* KHI2 [I4/mcm]: HSE06 hybrid DFT lattice constant a 8.071 Å, cell parameter along the c axis 8.873 Å, density 3.378 g/cm^3, mean NN distance 2.363 Å, shortest interatomic distance 1.905 Å
* AlAg₄Mg₃ [R-3m]: r2SCAN meta-GGA lattice constant a 4.612 Å, cell parameter along the c axis 22.67 Å
* BiAgBa [P4/nmm], Au_Ag, substitution level 1/8: r2SCAN meta-GGA lattice constant a 5.071 Å, cell parameter along the c axis 7.751 Å, mean dopant–neighbour distance over the 4 closest atoms 3.038 Å, lattice volume change on a per-atom basis 0.025 %
* Bi4Se3O4 [Amm2]: r2SCAN meta-GGA lattice constant a 8.390 Å, cell length b 3.927 Å, cell parameter along the c axis 13.27 Å, density 8.638 g/cm^3, mean NN distance 2.414 Å, mean nearest-neighbour (NN) distance of bismuth for a coordination number of 4 2.365 Å
* GaNb₄C₃ [P6₃/mmc], P_C (site 1 of 2), 4.17% P substitution: r2SCAN meta-GGA lattice constant a 3.171 Å, cell parameter along the c axis 23.98 Å, mean dopant–neighbour distance over the 6 closest atoms 2.413 Å, lattice volume change on a per-atom basis 1.328 %
* Co₂Cu₂In₃Sb₃ [P3m1]: r2SCAN meta-GGA lattice constant a 4.160 Å, cell parameter along the c axis 12.88 Å
* monazite-type CaSO₄ [P2₁/c], Te_S, substitution level 1/4: HSE06 hybrid DFT lattice constant a 6.645 Å, cell length b 7.057 Å, cell parameter along the c axis 8.239 Å, mean dopant–neighbour distance over the 4 closest atoms 1.801 Å, lattice volume change on a per-atom basis 6.134 %
* TaGeTe₄, Bi_Ge in a sheet, substitution level 1/6: r2SCAN meta-GGA lattice constant a 3.850 Å, cell length b 11.10 Å, thickness between the outermost atoms 7.446 Å, mean dopant–neighbour distance over the 4 closest atoms 3.025 Å, relative change in area per atom 1.417 %